* Y3MoB7 (Cmcm): r2SCAN Re(ε) at 633 nm 9.1, dielectric loss factor ε″ at 633 nm wavelength 14
* TiGaAl<sub>2</sub> (I4/mmm): r2SCAN Re(ε) at 633 nm 16, dielectric loss factor ε″ at 633 nm wavelength 21
* MgZn4Ga5 (C2/m): r2SCAN Re(ε) at 633 nm -21, dielectric loss factor ε″ at 633 nm wavelength 41
* La<sub>3</sub>Rh<sub>9</sub>Sn<sub>3</sub>Si<sub>2</sub> (P-62m): r2SCAN Re(ε) at 633 nm 0.83, dielectric loss factor ε″ at 633 nm wavelength 19
* La<sub>2</sub>Ni<sub>3</sub>Ga<sub>2</sub> (Cmcm): r2SCAN Re(ε) at 633 nm -1.6, dielectric loss factor ε″ at 633 nm wavelength 21
* HfZrTi (P6<sub>3</sub>/mmc): r2SCAN Re(ε) at 633 nm 2.8, dielectric loss factor ε″ at 633 nm wavelength 25
* Ni<sub>5</sub>B<sub>2</sub>P (I4/mcm): r2SCAN Re(ε) at 633 nm -3.2, dielectric loss factor ε″ at 633 nm wavelength 16
* K<sub>6</sub>HgO<sub>2</sub> (P-31m): r2SCAN+rVV10 Re(ε) at 633 nm 0.55, dielectric loss factor ε″ at 633 nm wavelength 2.6
* Th<sub>2</sub>RuSe (R-3m): r2SCAN+rVV10 Re(ε) at 633 nm 8.4, dielectric loss factor ε″ at 633 nm wavelength 18
* Nb<sub>3</sub>CrGa<sub>2</sub>C<sub>2</sub> (P3m1): r2SCAN Re(ε) at 633 nm 5.5, dielectric loss factor ε″ at 633 nm wavelength 21
* BaIr<sub>2</sub>Ga<sub>2</sub> (I4/mmm): r2SCAN Re(ε) at 633 nm 3.6, dielectric loss factor ε″ at 633 nm wavelength 20
* AlB2-type GdSi<sub>2</sub>: r2SCAN Re(ε) at 633 nm -9.2, dielectric loss factor ε″ at 633 nm wavelength 21
* La<sub>3</sub>PdAl<sub>3</sub>Ge<sub>2</sub> (P-62m): r2SCAN Re(ε) at 633 nm 5.4, dielectric loss factor ε″ at 633 nm wavelength 27
* body-centered cubic Ta: r2SCAN Re(ε) at 633 nm -4.7, dielectric loss factor ε″ at 633 nm wavelength 6.3
* La<sub>4</sub>InTe<sub>2</sub>Se (P2/m): r2SCAN+rVV10 Re(ε) at 633 nm 0.59, dielectric loss factor ε″ at 633 nm wavelength 7.7
* CaNbN2 (R-3m): r2SCAN Re(ε) at 633 nm 5.1, dielectric loss factor ε″ at 633 nm wavelength 2.6
* HfTiNb2C4 (P2/m): r2SCAN Re(ε) at 633 nm 5.0, dielectric loss factor ε″ at 633 nm wavelength 7.5
* ScCrAs<sub>2</sub> (R-3m): r2SCAN Re(ε) at 633 nm 9.2, dielectric loss factor ε″ at 633 nm wavelength 16
* Ba<sub>2</sub>In<sub>17</sub> (R-3m): r2SCAN Re(ε) at 633 nm -30, dielectric loss factor ε″ at 633 nm wavelength 24
* Pd<sub>15</sub>InBi<sub>4</sub> (P4/mmm): r2SCAN Re(ε) at 633 nm -9.2, dielectric loss factor ε″ at 633 nm wavelength 37
* Y<sub>2</sub>In<sub>2</sub>Ga (C2/m): r2SCAN Re(ε) at 633 nm 3.5, dielectric loss factor ε″ at 633 nm wavelength 21
* AgPt<sub>2</sub>Se<sub>4</sub> (Fd-3m): r2SCAN Re(ε) at 633 nm 7.3, dielectric loss factor ε″ at 633 nm wavelength 13
* YAl (Pbcm): r2SCAN Re(ε) at 633 nm -2.6, dielectric loss factor ε″ at 633 nm wavelength 19
* NiCu<sub>5</sub> (Cm): r2SCAN Re(ε) at 633 nm -13, dielectric loss factor ε″ at 633 nm wavelength 16
* B2 TiNi: r2SCAN Re(ε) at 633 nm 5.1, dielectric loss factor ε″ at 633 nm wavelength 5.2
* NbNiPd (Cmcm): r2SCAN Re(ε) at 633 nm 8.3, dielectric loss factor ε″ at 633 nm wavelength 26
* Sc<sub>2</sub>RuZn<sub>4</sub> (P4/nmm): r2SCAN Re(ε) at 633 nm 2.4, dielectric loss factor ε″ at 633 nm wavelength 24
* TaPtGa (P6<sub>3</sub>/mmc): r2SCAN Re(ε) at 633 nm -1.1, dielectric loss factor ε″ at 633 nm wavelength 16
* Sc4NiCu2Zn (R-3m): r2SCAN Re(ε) at 633 nm -0.48, dielectric loss factor ε″ at 633 nm wavelength 8.6
* Y<sub>5</sub>AuZn<sub>2</sub> (I4/mcm): r2SCAN Re(ε) at 633 nm -8.8, dielectric loss factor ε″ at 633 nm wavelength 12
* TiPt<sub>2</sub>Zn (I4/mmm): r2SCAN Re(ε) at 633 nm 16, dielectric loss factor ε″ at 633 nm wavelength 29
* Ca2NiRuSi2 (P-4m2): r2SCAN Re(ε) at 633 nm -3.3, dielectric loss factor ε″ at 633 nm wavelength 14